Simulation summary

defect chalcopyrite CdAl2Te4, (101) slab / r2SCAN+rVV10 / surface formation energy 0.57 J/m²
monoclinic RbCrVO3F3 in P21/m / HSE06 / calculated minimum vertical gap between the valence and conduction bands 3.19 eV / crystallographic density Dx 3.78 g/cm³ / decomposition energy (negative if stable) 25 meV/atom
monoclinic CsMn2FeO6 in C2/m, temperature: 300 / r2SCAN+U (remark: without scattering by spins) / maximum directional κL at room temperature from the r2SCAN+U phonon Boltzmann transport equation 14.43 W/mK / orientation-averaged κph at room temperature with all elements monoisotopic (Boltzmann transport, r2SCAN with a Hubbard U correction) 9.99 W/mK / BTE-calculated LTC along the a axis at room temperature using r2SCAN+U 13.76 W/mK / b-axis lattice thermal conductivity κl at room temperature from Boltzmann transport theory at the r²SCAN+U level 14.43 W/mK / κph ∥ c (300 K, BTE, r2SCAN with Hubbard U) 2.40 W/mK
rhombohedral MgAl3 in R-3m, (10-14) slab / PBEsol / vacuum work function 3.84 eV